Calculations on the gas-phase ion-pair formation e⁻ + EtNH2 → NHEt⁺ (rearranged) + H⁻ + e⁻ (parent molecule: ethylamine) with PBE0-D3(BJ)//ωB97X-D3(BJ) (remark: not checked against measurements) yield a thermochemical reaction threshold ΔE(0 K) of 8.85 eV.
With DFT-r2SCAN, we obtain for an O atom (bonded to 2 In, 1 Ga and 1 Zn; 3.39 Å from the defect) (the higher in coupling of 2 such) at an O vacancy (charge 0; the missing O was bonded to 1 In, 1 Ga and 2 Zn; nearest metals In at 1.7 Å, Zn at 1.9 Å, Zn at 2.1 Å, Ga at 2.6 Å and In at 3.3 Å) in amorphous InGaZnO$_{4}$ (remark: such values missed their lab check; a learned potential made the glass) a ¹⁷O QCC (C_Q) of 2.69 MHz and a quadrupolar asymmetry of 0.64.
Calculations on Gd-doped tetragonal (P42/nmc) Hf$_{0.5}$Zr$_{0.5}$O$_{2}$ with Gd on 12.5% of cation sites and compensating vacancies on 3.12% of O sites (clamped to the polar phase's (111) plane at +2% biaxial strain, in its own lowest orientation, one quasi-random Hf14Zr14Gd4O62 cell) with DFT-PBEsol (remark: not checked against measurements; the tetragonal cell is distorted, and is tetragonal only on average) yield a smallest of the three pseudocubic lattice parameters of 5.146 Å, an intermediate pseudocubic lattice constant of 5.166 Å and a length of the longest pseudocubic cell edge of 5.192 Å.
With r2SCAN+rVV10, we obtain for a substrate-free HfO$_{2}$ film 5 cation layers thick, cut parallel to the (101) plane of the monoclinic P21/c crystal (bare) (remark: not checked against measurements) a surface stress component parallel to the 5.18 Å lattice vector (positive = tensile) of 1.90 N/m, a τ$_{⊥}$ (surface stress normal to the 5.18 Å cell edge, tension positive) of 0.96 N/m and an absolute shear surface stress along the 5.18 Å lattice vector of 0.78 N/m.
With r2SCAN-D4//PBE0-D3(BJ), we obtain for the gas-phase reaction OsCp2 + H2O → OsCp(OH) + CpH (remark: not checked against measurements) a molar enthalpy of reaction, Δ_rH_m, at 298 K of 243.2 kJ mol⁻¹.
With HSE06 on r2SCAN geometries, we obtain for an O atom (bonded to 3 In; 3.26 Å from the defect) at interstitial H (charge +1; as a hydroxyl; nearest metals Ga at 2.4 Å, In at 2.6 Å, In at 2.9 Å, In at 3.1 Å and In at 3.3 Å) in a-InGaZnO (In:Ga:Zn = 10:1:1) (remark: such values missed their lab check; a learned potential made the glass; includes a lasting rearrangement of the glass) a ¹⁷O QCC (C_Q) of 4.60 MHz.
With DFT-HSE06, we obtain for Re on W's site in free-standing monolayer WSe2 (2H) under 4% biaxial tension (remark: depends on the cell's size; a hybrid suits the metal reservoir poorly; not checked against measurements) a defect formation energy in the neutral charge state, with chemical potentials set by hcp Re and bcc W of 1.34 eV.
Calculations on tetragonal P42/nmc Hf$_{0.5}$Zr$_{0.5}$O$_{2}$ with Al and Ta substituting 3.12% and 3.12% of the cations, respectively (stress-free, one quasi-random Hf15Zr15AlTaO64 cell) with r2SCAN+rVV10 yield a mean Al charge state from Bader partitioning, positive for electron loss of 2.58 e, a mean Hf charge state from Bader partitioning, positive for electron loss of 2.74 e, a mean Zr charge state from Bader partitioning, positive for electron loss of 2.70 e, a mean Ta charge state from Bader partitioning, positive for electron loss of 3.04 e and a mean O charge state from Bader partitioning, positive for electron loss of -1.36 e.
With rev-vdW-DF2, we obtain for SiCl$_{2}$OH on the Mo/Si-terminated (110) surface of tetragonal MoSi$_{2}$ (remark: some starts fell apart, so it may be short-lived) a shortest Si-Mo distance (adsorbate Si, surface Mo) of 2.50 Å, a shortest bond from adsorbate Si to surface Si of 2.74 Å, a shortest Cl-Mo distance (adsorbate Cl, surface Mo) of 2.64 Å, an intramolecular O–H bond length of the adsorbed species of 0.97 Å, an intramolecular O–Si bond length of the adsorbed species of 1.64 Å and a length of the longest Si-Cl bond within the adsorbed species of 2.39 Å.
With rev-vdW-DF2, we obtain for dissociation of adsorbed CH$_{3}$NH into adsorbed CH$_{2}$NH and an adsorbed H atom on Ni-terminated δ-Ni$_{2}$Si(100) (axes b < a < c) (remark: this method missed its lab check) an activation energy from the adsorbed reactant of 0.92 eV.
Calculations on Ge on Ga's site next to a vacancy of Ga in beta-Ga2O3 [C2/m] (charge 0, spin 1, on the Ga site with 4 O at a mean 1.84 Å and the Ga site with 4 O at a mean 1.84 Å, about C2h symmetry) with DFT-HSE06 yield a total net spin on gallium atoms of -0.03 electrons, a total net spin on germanium atoms of 0.00 electrons and a total net spin on oxygen atoms of 2.03 electrons.
Calculations on trihydrido(trimethylamine)aluminium adsorbed on amorphous Si3N4 with 4.3 NH2 and 4.3 NH per nm² (1.16 nm² cell) with r2SCAN+rVV10 (remark: one patch of a glass that a learned potential made; the slab has a lower form) yield a nearest-neighbor distance from the molecule's Al to surface N of 2.13 Å, a maximum adsorption-induced Al–N bond stretching in the molecule of 9 % and a net molecular charge in the adsorbed state (Bader partitioning) of 0.04 e.
Calculations on SiMe2(NMe2)2 adsorbed on dried amorphous SiO2, with strained, exposed Si and 1.4 free OH per nm² (coverage 0.69 per nm², intact) with r2SCAN+rVV10 (remark: this method missed its lab check; one small patch, and a learned potential made the glass; the surface is metastable, as it has a lower form) yield an E$_{ads}$ (negative for stable adsorption) of -1.88 eV.
Calculations on Y/F co-substituted polar orthorhombic ZrO$_{2}$, Y at 3.12% of the cation sublattice and F at 1.56% of the anion sublattice (stress-free, one quasi-random Zr31YO63F cell) with DFT-PBEsol (remark: not checked against measurements) yield a mean high-frequency relative permittivity of 5.45.
With transition-state theory on HSE06//r2SCAN+rVV10, we obtain for one adsorbed Mn atom on the bare (10-10) surface of GaN (remark: the same calculation in r2SCAN+rVV10 missed its lab check on barriers; the prefactor is assumed, and may be tenfold off) a single-path hopping rate in the second most favorable direction at 25 °C of 6.6e-11 s⁻¹, a single-path hopping rate in the second most favorable direction at 100 °C of 3.4e-06 s⁻¹, a single-path hopping rate in the second most favorable direction at 250 °C of 0.88 s⁻¹ and a single-path hopping rate in the second most favorable direction at 400 °C of 940 s⁻¹.
Calculations on the gas-phase dissociative electron attachment e⁻ + SnMeCl2 → SnCl2 + CH3⁻ with CCSD(T)//ωB97X-D3(BJ) (remark: not checked against measurements) yield a thermochemical reaction threshold ΔE(0 K) of 0.86 eV.
With ωB97M-V/SMD//B3LYP-D4, we obtain for the scission of the Si-N bond of SiF$_{3}$-N(SiH$_{3}$)$_{2}$ (a Si3N4 model cluster) by OH⁻ in aqueous solution (3 further explicit waters, etchant at 1 mol/L, associative path) (remark: this method missed its lab check; the change with temperature is unreliable; ωB97M-V's Si-N barriers are far below those from measured etch rates) an activation free energy at 80 °C (largest rise from the reactants or any earlier minimum) of 86.8 kJ mol⁻¹ and a log10(k$_{Eyring}$/s⁻¹) per bond at 80 °C with 1 mol/L etchant of 0.0.
Calculations on tetragonal NiRhAs [P4/nmm] (r2SCAN structure) with LAK yield a (ρ₀λ)_a, constant mean free path of 26.3 ×10⁻¹⁶ Ω m², a ρλ along the c axis at constant λ of 38.2 ×10⁻¹⁶ Ω m² and a ρλ (constant λ, from direction-averaged σ) of 29.4 ×10⁻¹⁶ Ω m².
With PBE0-D3(BJ), we obtain for the gas-phase reaction SiMe3(OEt) → SiMe3(OH) + C2H4 (remark: not checked against measurements) a molar enthalpy of reaction, Δ_rH_m, at 298 K of 69.3 kJ mol⁻¹ and an entropy change of the reaction at 298 K and 1 bar of 158 J/(mol K).
Calculations on atomic H adsorbed on bare β-Mo2N(001) (coverage 0.69 per nm²) with rev-vdW-DF2 (remark: the same calculation in r2SCAN+rVV10 missed its lab check; the surface is metastable, as it has a lower form) yield an E$_{ads}$ (negative for stable adsorption) of -2.90 eV and an adsorption energy per half H$_{2}$ molecule consumed, free H$_{2}$ as reference of -0.47 eV.
Calculations on the point defect Sn$_{P}$ in ZB indium monophosphide (charge -1) with DFT-r2SCAN yield a shortest Sn–In distance around Sn (×4) of 2.70 Å and a force constant k of the Sn–In stretch (4 nearest In atoms) of 7.5 eV/Å².
With LC-ωPBE-D3(BJ)/SMD//B3LYP-D4, we obtain for the aqueous cleavage of the Ge-Si bond of Ge(OH)2F-SiH3 (a cluster model of SiGe) by HF (3 further explicit waters, etchant at 1 mol/L, an alternative to the lowest path found, direct path with no adduct) (remark: this method missed its lab check; ωB97M-V's barriers for Ge and SiGe are far above those from measured etch rates) an activation free energy at 25 °C (largest rise from the reactants or any earlier minimum) of 201.4 kJ mol⁻¹.
With rev-vdW-DF2, we obtain for the reaction Ru(C2H5)Cp(CO)2(g) + 7 (CH3)2NNH2(g) → Ru(s) + 7 CH3NCH2(g) + 7 HCN(g) + 2 CO(g) + 12 H2(g) (remark: this method missed its lab check, putting depositions too far uphill) a ZPE-uncorrected reaction energy (electronic energies only) of 14.78 eV, a reaction Gibbs energy at 200 °C with all gaseous species at partial pressures of 1 bar of -2.59 eV, a reaction Gibbs energy at 300 °C with all gaseous species at partial pressures of 1 bar of -5.46 eV and a reaction Gibbs energy at 400 °C with all gaseous species at partial pressures of 1 bar of -8.37 eV.
With HISS, we obtain for interstitial H near the interface of amorphous Al2O3 on amorphous InGaZnO4 (0.1 Å into the amorphous Al2O3 from interface 2, bonded to 1 O at charge +1, bonded to 1 Ga at charge -1) (remark: one site in one model; one charge is only metastable; its depth differs with its charge; the same calculation in HSE06 missed its lab check) a thermodynamic transition level ε(+1/-1) relative to the valence band maximum of amorphous InGaZnO$_{4}$ of 4.57 eV.